Simulation summary

Q: What does r²SCAN give for titanium pyroarsenate (TiAs₂O₇) (space group C2/c)?
A: The mass density is 4.07 g/cm3, the E_compound − E_competing phases is -47 meV atom⁻¹ and the cohesive energy is 4.92 eV/atom.